Task: estimate the DFT-r2SCAN result for MgFeSb (space group P4/nmm).
Answer: largest sphere-integrated spin magnetic moment 2.96 μ_B

Q: What does r²SCAN+U give for BaNdFe2O5 (space group P4/mmm)?
A: The barium electric field gradient (V_zz) is 7.57 ×10²¹ V/m², the asymmetry parameter of the electric field gradient at Ba is 0.00, the absolute value of eQV_zz/h at the barium nucleus is 43.2 MHz, the frequency of the uppermost Ba NQR line is 21.6 MHz, the iron electric field gradient (V_zz) is -1.28 ×10²¹ V/m² and the asymmetry parameter of the electric field gradient at Fe is 0.00.

Q: What does r²SCAN+rVV10 give for BaCaPBr (space group R3m)?
A: The ⟨q_Bader⟩(Ba) is 1.34 e, the ⟨q_Bader⟩(Ca) is 1.48 e, the ⟨q_Bader⟩(P) is -1.96 e and the ⟨q_Bader⟩(Br) is -0.87 e.

Task: estimate the DFT-r2SCAN result for Sc4MgRu3 (space group P4/mmm).
Answer: absolute value of eQV_zz/h at the magnesium nucleus 0.300 MHz and frequency of the uppermost Mg NQR line 0.090 MHz

Q: What does DFT-r2SCAN give for Y3MgAg4 (space group P4/mmm)?
A: The ⟨q_Bader⟩(Y) is 1.60 e, the ⟨q_Bader⟩(Mg) is 1.46 e and the ⟨q_Bader⟩(Ag) is -1.57 e.

Q: What does DFT-r2SCAN give for Ga3Al8 (space group C2/m)?
A: The lightness in the CIE L*a*b* color space is 96, the color coordinate a* is 0.00, the CIE 1976 b* coordinate is -1 and the C*_ab is 1.

Q: What does DFT-r2SCAN give for RhSBr (space group F-43m)?
A: The rhodium electric field gradient (V_zz) is -3.71 ×10²¹ V/m², the asymmetry parameter of the electric field gradient at Rh is 0.00, the sulfur electric field gradient (V_zz) is -5.60 ×10²¹ V/m², the asymmetry parameter of the electric field gradient at S is 0.00, the absolute value of eQV_zz/h at the sulfur nucleus is 9.40 MHz and the frequency of the uppermost S NQR line is 4.70 MHz.

Task: estimate the r²SCAN+U shifted to the HSE06 gap result for BiCrAsO6 (space group C2).
Answer: long-wavelength refractive index 2.37, ion-clamped dielectric constant 5.61, n at 589 nm 3.01, birefringence in the long-wavelength limit 0.245, birefringence Δn at 589 nm 1.092 and direct absorption onset at α = 1 μm⁻¹ 2.01 eV

Q: What does r²SCAN+U give for Ce3CCl5 (space group C2/c)?
A: The opposite-spin valence band edge below the VBM is 0.71 eV and the onset of opposite-spin states above the bottom of the conduction band is 0.53 eV.

Q: What does DFT-r2SCAN give for Ca3Pd7Ge4 (space group C2/m)?
A: The volume is 18 Å3/atom.

Task: estimate the r²SCAN+rVV10 result for La4SnSb2 (space group I-42d).
Answer: plasma frequency 1.86 eV, rms electron group velocity at E_F 2.02 ×10⁵ m/s, figure of merit ρ_0λ 30.9 ×10⁻¹⁶ Ω m², minimum plasma frequency 1.84 eV, ħω_p (max) 1.90 eV and ρλ along the most favorable axis 30.3 ×10⁻¹⁶ Ω m²

Q: What does DFT-r2SCAN give for CaLa2Rh (space group R-3m)?
A: The imaginary part of the dielectric constant due to interband transitions at 0.5 eV is 72, the imaginary part of the dielectric constant due to interband transitions at 0.75 eV is 41, the imaginary part of the dielectric constant due to interband transitions at 1 eV is 25, the imaginary part of the dielectric constant due to interband transitions at 1.25 eV is 21, the imaginary part of the dielectric constant due to interband transitions at 1.5 eV is 16 and the imaginary part of the dielectric constant due to interband transitions at 2 eV is 10.

Task: estimate the r²SCAN+U result for Co2TiO4 (cobalt orthotitanate) (space group Imma).
Answer: VB effective density of states at 300 K 1.5e+19 cm^-3, valence-band separation E_v1 − E_v2 within the VBM spin channel 0.58 eV and separation of the valence-band edges of the two spin channels 0.40 eV

Q: What does r²SCAN+U+rVV10 give for MnF5 (space group Pnma)?
A: The mass density is 3.21 g/cm3.

Q: What does r²SCAN+rVV10 give for C2H6Zn (space group P21/c)?
A: The effective mass of holes at 5° to the a-axis is 1.5 mₑ, the m*_h,b is 1.8 mₑ and the hole effective mass m_h* at 5° from the (001) normal is 4.7 mₑ.

Task: estimate the DFT-HSE06 result for ZnScInO4 (space group Imma).
Answer: theoretical E_g^dir 4.15 eV and theoretical fundamental gap including spin–orbit effects 4.06 eV

Q: What does DFT-r2SCAN give for SrInGaF6 (space group P312)?
A: The In 5s orbital occupancy per atom is 1.9, the barycentre of the filled part of the In 5s band referenced to the valence band edge E_v is -0.98 eV, the In 5p orbital occupancy per atom is 0.3, the barycentre of the filled part of the In 5p band referenced to the valence band edge E_v is -3.92 eV, the Ga 4s orbital occupancy per atom is 0.4 and the barycentre of the filled part of the Ga 4s band referenced to the valence band edge E_v is -7.00 eV.

Task: estimate the r²SCAN+U result for CuZnP4O12 (space group C2/c).
Answer: Cu 3d orbital occupancy per atom 9.1, barycentre of the filled part of the Cu 3d band referenced to the valence band edge E_v -3.05 eV, Zn 3d orbital occupancy per atom 10, barycentre of the filled part of the Zn 3d band referenced to the valence band edge E_v -3.48 eV, P 3p orbital occupancy per atom 1.1 and barycentre of the filled part of the P 3p band referenced to the valence band edge E_v -6.11 eV

Q: What does DFT-r2SCAN give for ScCu6In6 (space group Immm)?
A: The unscreened Drude plasma frequency ħω_p is 5.15 eV, the lowest bare plasma energy over all polarisations is 4.91 eV, the lowest plasmon excitation energy is 12.26 eV, the α_s (opaque sample) is 34 %, the fraction of daylight transmitted by a 10-nm-thick film is 14 % and the bandwidth of hyperbolic dispersion is 0.00 eV.

Q: What does DFT-r2SCAN give for NdCr4Al8 (space group I4/mmm)?
A: The μ_net without 4f moments is 0.00 μB per formula unit.

Q: What does r²SCAN+rVV10 shifted to the HSE06 gap give for RbBeAs (space group C2/m)?
A: The n (λ = 589 nm, E at 31° to c) is 2.22, the refractive index at 589 nm in a direction 46° from the a axis is 2.74 and the refractive index along the b axis at 589 nm is 2.96.

Q: What does DFT-r2SCAN give for V12FeCo3 (space group Pmmm)?
A: The partial DOS of V 3d states at E_F per eV and V atom is 0.48, the partial DOS of Fe 3d states at E_F per eV and Fe atom is 0.45 and the partial DOS of Co 3d states at E_F per eV and Co atom is 0.45.

Q: What does DFT-r2SCAN give for Y2NiRu (space group P4/mmm)?
A: The net magnetization is 0.0 μ_B/atom.

Task: estimate the DFT-r2SCAN result for Sc6As2Te3S (space group C2/m).
Answer: plasma frequency 2.57 eV, rms electron group velocity at E_F 3.59 ×10⁵ m/s, figure of merit ρ_0λ 28.2 ×10⁻¹⁶ Ω m², minimum plasma frequency 1.73 eV, ħω_p (max) 3.17 eV and ρλ along the most favorable axis 19.5 ×10⁻¹⁶ Ω m²

Q: What does DFT-r2SCAN give for ScRuRhIn (space group F-43m)?
A: The real permittivity ε′ at 633 nm is -0.21 and the imaginary part of the dielectric constant at a wavelength of 633 nm is 15.

Task: estimate the DFT-r2SCAN result for Rb4(O2)3 (rubidium sesquioxide) (space group P1).
Answer: mean Rb Bader volume 25.4 Å^3 and mean O Bader volume 15.6 Å^3

Q: What does DFT-r2SCAN give for ZnGa5Al4 (space group I4)?
A: The Zn 3d orbital occupancy per atom is 9.9, the mean energy of the filled zinc 3d states measured from the Fermi level is -7.99 eV, the Ga 4s orbital occupancy per atom is 1.2, the mean energy of the filled gallium 4s states measured from the Fermi level is -5.79 eV, the Ga 4p orbital occupancy per atom is 2.1 and the mean energy of the filled gallium 4p states measured from the Fermi level is -3.69 eV.

Task: estimate the DFT-HSE06 result for Mn5Cr4O12 (space group P-1).
Answer: maximum absolute local magnetic moment on Mn (atomic-sphere integration) 4.02 μ_B, maximum absolute local magnetic moment on Cr (atomic-sphere integration) 2.48 μ_B and maximum absolute local magnetic moment on O (atomic-sphere integration) 0.10 μ_B

Q: What does r²SCAN+rVV10 give for La3SiTe2 (space group Immm) (remark: metallic, and in good metals electrons carry most of the heat)?
A: The Pugh's ratio B/G is 1.78, the longitudinal elastic wave velocity (v_l) is 4.20 km s⁻¹, the v_t is 2.38 km s⁻¹, the Debye sound velocity v_D is 2.65 km s⁻¹, the Debye temperature θ_D is 246 K and the minimum lattice thermal conductivity is 0.49 W/m-K.

Q: What does DFT-r2SCAN give for Ba2Pt6InAl (space group R-3m)?
A: The Ba 5p orbital occupancy per atom is 6.0, the mean energy of the filled barium 5p states measured from the Fermi level is -13.76 eV, the Pt 5d orbital occupancy per atom is 9.2, the mean energy of the filled platinum 5d states measured from the Fermi level is -2.96 eV, the In 5s orbital occupancy per atom is 1.3 and the mean energy of the filled indium 5s states measured from the Fermi level is -6.27 eV.

Q: What does DFT-r2SCAN give for Mg2RhZn (space group Cmcm)?
A: The closest Zn–Zn contact distance is 2.44 Å, the minimum Rh–Zn interatomic distance is 2.50 Å and the minimum Mg–Rh interatomic distance is 2.67 Å.

Task: estimate the DFT-r2SCAN result for Y2PtGa8 (space group P4/mmm).
Answer: plasma frequency 5.30 eV, rms electron group velocity at E_F 7.80 ×10⁵ m/s, figure of merit ρ_0λ 14.4 ×10⁻¹⁶ Ω m², minimum plasma frequency 3.71 eV, ħω_p (max) 5.94 eV and ρλ along the most favorable axis 11.8 ×10⁻¹⁶ Ω m²